Computed values

| Compound | Symmetry | Case | Method | Remark | Result |
|---|---|---|---|---|---|
| CuAg2Al3S6 | C2 | - | r2SCAN meta-GGA | - | computed VBM–CBM gap 1.8 eV |
| Ge5C3 | Cm | +1% biaxial strain in the (001) plane | v2-sregTM | - | DOS near E_F (about ±0.2 eV) 0.093 states/eV per atom |
| Y2ScRh3Ni3In3 | Imm2 | - | r2SCAN meta-GGA | - | formation energy -0.6 eV atom⁻¹ |
| chalcopyrite CdGeP2 | - | - | DFT-LDA | without LO-TO splitting | highest Γ-point phonon frequency 386 cm⁻¹ |
| SrMgCu2 | R3m | at the lattice parameters of SrMgZn2 | GGA-PBEsol | - | DOS near E_F (about ±0.2 eV) 0.497 states/eV per atom; Fermi-surface average of v_F 6.198 10⁵ m/s; polarization-averaged intraband plasma energy 5.106 eV; free-carrier plasma energy in the ab plane 5.683 eV; orientation-averaged ρλ product 14.34 10⁻¹⁶ Ω m²; bulk resistivity × MFP, basal plane 12.18 10⁻¹⁶ Ω m² |
| AlAu3 | Pm-3m | - | HSE06 hybrid DFT | - | softest optical mode frequency at q = 0 (negative if unstable) 44.87 cm⁻¹ |
| MgAl2Se4 | I-42m | - | HSE12 | - | computed minimum direct energy gap 3.551 eV |
| Ge8SiC | Imm2 | -2.4% biaxial strain in the (001) plane | vdW-DF-C09 | - | volume per atom 20 A^3/atom |